Simulation summary

| compound | case | theory | remark | result |
|---|---|---|---|---|
| H-terminated Si(111) (one H per surface Si atom) | band of the symmetric Mo-O stretch of O bonded to Mo (one mode per cell) at the reacting site after the step Si-H* + MoO2Cl2 → Si-MoO2Cl* + HCl, 1.2 nm² cell | r2SCAN+rVV10 | the product may have lower forms | harmonic frequency 1010 cm⁻¹; harmonic frequency with H replaced by D 1010 cm⁻¹ |
| amorphous SiO2 with 4.1 OH per nm² | loss peak (mostly the Si-O stretch of O bonded to Hf and Si) in the infrared difference spectrum (after less before, reacting groups only, field normal to the surface, 20 cm-1 line width) of the step O-H* + O-Hf(NEtMe)3* → (O)2Hf(NEtMe)2* + HNEtMe (earlier: Hf(NEtMe)4 binds at O-H and loses NEtMe as HNEtMe), 1.5 nm² cell | r2SCAN+rVV10 | such values missed their lab check in r2SCAN+rVV10; one small patch, and a learned potential made the glass; the product may have lower forms | harmonic frequency 984 cm⁻¹ |
| sapphire (aluminium oxide) | carbon-for-aluminum substitution adjacent to hydrogen in an interstitial position, charge +2, C1 symmetry, local vibrational mode: the 2nd highest of 6 | RPBE at r2SCAN's lattice | its lab check passed, but had no case like this; may depend on the cell's size and k-points | harmonic vibrational frequency 1461 cm⁻¹ |
| H-terminated Ge(100)-(2×1) (one H per dimer atom) | band of the rock of CH3 bonded to N (mixed with the antisymmetric deformation of CH3 bonded to N; the highest in wavenumber of 3 such; 3 modes per cell) at the reacting site after the step Ge-H* + Hf(NMe2)4 → Ge-Hf(NMe2)3* + HNMe2, 1.3 nm² cell | rev-vdW-DF2 | the product may have lower forms | intensity-weighted average harmonic wavenumber 1245 cm⁻¹ |